pristine m-ZrO2(-111) surface, band of the Mo-O stretch of O bonded to Mo and Zr (the lower in wavenumber of 2 such; one mode per cell) at the reacting site after the step MoO2Cl2 → MoO2Cl* + Cl*, supercell cross-section 1.3 nm²
functional: rev-vdW-DF2
remark: the product may have lower forms
mean length of the bonds involved in the stretch: 1.769 Å

α-cristobalite SiO2(101) slab bearing 4.9 single silanols (≡Si-OH) per square nanometer of surface, band of the O-C stretch of CH2 bonded to C and O (mixed with the rock of CH3 bonded to C; the 2nd highest in wavenumber of 3 such; one mode per cell) at the reacting site after the step O-H* + Hf(OEt)4 → O-Hf(OEt)3* + EtOH, supercell cross-section 1.6 nm²
functional: rev-vdW-DF2
remark: the product may have lower forms
mean length of the bonds involved in the stretch: 1.421 Å

AlN(10-10) passivated with one NH2 group on every outermost Al and one H atom on every outermost N, band of the Al-N stretch of NH bonded to Al and Hf (one mode per cell) at the reacting site after the step N-H* + Hf(NMe2)4 → N-Hf(NMe2)3* + HNMe2, supercell cross-section 0.9 nm²
functional: rev-vdW-DF2
remark: the product may have lower forms
mean length of the bonds involved in the stretch: 1.824 Å

amorphous Si3N4 surface terminated with 4.3 NH2 and 4.3 NH groups per nm², band of the symmetric N-H stretch of NH2 bonded to Si (2 modes per cell) at the reacting site before the step N-H* + SiMe3(NMe2) → N-SiMe3* + HNMe2, supercell cross-section 1.2 nm²
functional: rev-vdW-DF2
remark: one small patch, and a learned potential made the glass
mean length of the bonds involved in the stretch: 1.022 Å

a-InGaZnO4 terminated by OH at an areal density of 6.9 nm⁻², band of the O-H stretch of OH bonded to In and Zr (mixed with the O-H stretch of OH bonded to Ga; one mode per cell) at the reacting site after the step O-ZrCl3* + H2O → O-ZrCl2(OH)* + HCl (earlier: ZrCl4 binds at O-H and loses Cl as HCl), supercell cross-section 1.2 nm²
functional: DFT (PBEsol)
remark: one small patch, and a learned potential made the glass; other bonds also changed, which the equation doesn't show; the product may have lower forms
mean length of the bonds involved in the stretch: 0.972 Å

aminated monoclinic HfO2(001) with 3.8 bridging NH2 and 3.8 bridging OH per nm², band of the Mo-Cl stretch of Cl bonded to Mo (mixed with the skeletal bend at Hf bonded to N and six O; one mode per cell) at the reacting site after the step N-H* + MoO2Cl2 → N-MoO2Cl* + HCl, supercell cross-section 1.1 nm²
functional: DFT (PBEsol)
remark: the product may have lower forms
mean length of the bonds involved in the stretch: 2.348 Å

bare Mo(110), band of the C-H stretch of CH2 bonded to C and two Mo (the higher in wavenumber of 2 such; one mode per cell) at the reacting site after the step Et* → CH2=CH2* + H* (earlier: Et is adsorbed alone), 1.1 nm² cell
functional: DFT (PBEsol)
remark: the product may have lower forms
mean length of the bonds involved in the stretch: 1.101 Å

p(2×2) buckled-dimer reconstruction of clean Si(100), band of the Si-Cl stretch of Cl bonded to Si (one mode per cell) at the reacting site after the step MoO2Cl2 → MoO2Cl* + Cl*, supercell cross-section 1.2 nm²
functional: DFT (PBEsol)
remark: the product may have lower forms
mean length of the bonds involved in the stretch: 2.077 Å